Computed values

wurtzite GaN in P6<sub>3</sub>mc, Sn–vacancy defect pair (Sn<sub>Ga</sub>–Va<sub>Ga</sub>), charge 0, spin 1, about Cs symmetry, nucleus: Ga with 4 N at 1.93 to 1.95 Å, 1.93 Å from the atom with the most spin, mean of 2 alike | hybrid DFT (HSE06) (remark: the isotropic part lacks core polarization) | smallest-magnitude principal value of the ⁶⁹Ga hyperfine tensor -51.6 MHz | middle principal value of A(⁶⁹Ga) by magnitude -52.7 MHz | ⁶⁹Ga principal hyperfine coupling constant (largest in magnitude) -53.6 MHz
beta-Ga<sub>2</sub>O<sub>3</sub> in C2/m, Ag replacing Ga (Ag<sub>Ga</sub>), charge +1, spin 1/2, on the Ga site with 6 O at a mean 2.00 Å, about C1 symmetry, nucleus: Ga with 6 O at 1.93 to 2.04 Å, 4.97 Å from the atom with the most spin | hybrid DFT (HSE06) (remark: the isotropic part lacks core polarization) | smallest-magnitude principal value of the ⁶⁹Ga hyperfine tensor -20.3 MHz | middle principal value of A(⁶⁹Ga) by magnitude -22.0 MHz | ⁶⁹Ga principal hyperfine coupling constant (largest in magnitude) -22.2 MHz